{"compound": "Y2Au3Al5", "space_group": "Ibam, #72", "method": "r²SCAN", "heat of formation [eV per atom]": -0.73}
{"compound": "Li3OsO4", "space_group": "Cmmm, #65", "method": "r²SCAN", "heat of formation [eV per atom]": -1.74}
{"compound": "NbNi", "space_group": "R-3m, #166", "method": "r²SCAN", "heat of formation [eV per atom]": -0.21, "experiment": "NbNi (phase not stated): formation enthalpy -45.2 kJ/mol"}
{"compound": "Zn16Ta7NbN24", "space_group": "Pm, #6", "method": "r2SCANh", "heat of formation [eV per atom]": -0.70}
{"compound": "InZr4N3", "space_group": "P6_3/mmc, #194", "method": "r²SCAN", "heat of formation [eV per atom]": -1.59}
{"compound": "Cu16Zn8Sn7MoS32", "space_group": "Cm, #8", "method": "r2SCANh", "heat of formation [eV per atom]": -0.60}
{"compound": "LaMn3Ga4O12", "space_group": "Im-3, #204", "method": "r2SCAN+U", "heat of formation [eV per atom]": -2.34}
{"compound": "Ba3Pt2O7", "space_group": "Cc, #9", "method": "r2SCAN+rVV10", "heat of formation [eV per atom]": -1.90}
{"compound": "Sr7W4O19", "space_group": "C2/m, #12", "method": "HSE06", "heat of formation [eV per atom]": -2.73}
{"compound": "PbCuPdSe3", "space_group": "P2_12_12_1, #19", "method": "r²SCAN", "heat of formation [eV per atom]": -0.37}
{"compound": "Ta2Rh5Ga", "space_group": "Pbam, #55", "method": "r²SCAN", "heat of formation [eV per atom]": -0.71}
{"compound": "indium oxyfluoride (InOF)", "space_group": "Pmn2_1, #31", "method": "HSE06", "heat of formation [eV per atom]": -2.04}
{"compound": "RhHf7(P2O7)8", "space_group": "P1", "method": "r²SCAN", "heat of formation [eV per atom]": -2.75}
{"compound": "Ga7MoSi8O28", "space_group": "P1, #1", "method": "r²SCAN", "heat of formation [eV per atom]": -2.52}
{"compound": "NiGeTeO6", "space_group": "P4_2nm, #102", "method": "r²SCAN", "heat of formation [eV per atom]": -1.36}
{"compound": "Zn7Be8IrS16", "space_group": "P1, #1", "method": "r2SCANh", "heat of formation [eV per atom]": -0.97}
{"compound": "MnNiP2", "space_group": "Pmc21", "method": "r²SCAN", "heat of formation [eV per atom]": -0.49}
{"compound": "BaLaIr4Ge4", "space_group": "P4/mmm", "method": "r²SCAN", "heat of formation [eV per atom]": -0.76}
{"compound": "CuMg3O4", "space_group": "I4/mcm, #140", "method": "r²SCAN", "heat of formation [eV per atom]": -2.42}
{"compound": "half-Heusler LiMgSb", "method": "r2SCAN+rVV10", "heat of formation [eV per atom]": -0.69}
{"compound": "VMnCoGa", "space_group": "F-43m, #216", "system": "without spin polarization", "method": "r²SCAN", "heat of formation [eV per atom]": -0.19}
{"compound": "TaPd8", "space_group": "I4/mmm, #139", "method": "r²SCAN", "heat of formation [eV per atom]": -0.33}
{"compound": "Li2BaSiTe4", "space_group": "I-42m, #121", "method": "HSE06", "heat of formation [eV per atom]": -1.04}
{"compound": "ordered Mg0.5Cd0.5Se", "space_group": "P-4m2, #115", "method": "r2SCAN+rVV10", "heat of formation [eV per atom]": -1.09}